Calculated properties

PET-OMat-S (machine-learned potential) run on Hf3Sc3CoSb2 in P-62m, #189 finished: arithmetic mean of the Voigt and Reuss shear moduli = 46.28 GPa, VRH-averaged elastic modulus E = 118.8 GPa, C11 = 153.8 GPa, C12 = 62.69 GPa, C13 = 69.63 GPa, C33 = 117.8 GPa
GAM run on Ga2AlAs2Bi in P3m1, #156 finished: arithmetic mean of the Voigt and Reuss shear moduli = 26.55 GPa, VRH-averaged elastic modulus E = 65.93 GPa, C11 = 78.91 GPa, C12 = 28.07 GPa, C13 = 18.89 GPa, C33 = 93.12 GPa
PET-OMat-S (machine-learned potential) run on HfSn5N8 in R-3m finished: arithmetic mean of the Voigt and Reuss shear moduli = 96.40 GPa, VRH-averaged elastic modulus E = 241.1 GPa, C11 = 310.7 GPa, C12 = 98.18 GPa, C13 = 82.27 GPa, C33 = 301.8 GPa
DFT-r2SCAN run on In4GaAs5 in I-4, #82, constrained to the In4GaP5 lattice finished: arithmetic mean of the Voigt and Reuss shear moduli = 31.71 GPa, VRH-averaged elastic modulus E = 85.58 GPa, C11 = 129.3 GPa, C12 = 72.79 GPa, C13 = 81.79 GPa